DFT results

[rev-vdW-DF2] SiH3N(CH3)2* on Si-terminated tetragonal MoSi2(112) with Mo* preadsorbed at 19.4 nm⁻², simulation cell of 1.24 nm² in the surface plane (remark: the surface itself rearranges; the layer rearranges into a lower form than its reference; an adsorbed state may be short-lived; it may split as it lands): Bader charge on the adsorbate (net) = -0.70 e, change in surface work function after adsorption = -0.17 eV, highest harmonic vibrational frequency of the adsorbate = 3039 cm⁻¹
[rev-vdW-DF2] Hf(N(CH3)2)(NH2)Cp adsorbed on Hf/N-terminated HfN(100): Bader charge on the adsorbate (net) = -0.38 e, adsorbate-induced work function change, one adsorbate per 1.54 nm² = -0.15 eV, highest harmonic vibrational frequency of the adsorbate = 3405 cm⁻¹
[rev-vdW-DF2] CCHCHCHCC/Ir(100): Bader charge on the adsorbate (net) = -0.95 e, adsorbate-induced work function change, one adsorbate per 1.19 nm² = -0.66 eV, highest harmonic vibrational frequency of the adsorbate = 3031 cm⁻¹
[rev-vdW-DF2] CH3CH2CH2CH2 adsorbed on the Si-terminated HfSi(210) surface (b < c < a): Bader charge on the adsorbate (net) = -0.69 e, adsorbate-induced work function change, one adsorbate per 1.07 nm² = -0.74 eV, highest harmonic vibrational frequency of the adsorbate = 3000 cm⁻¹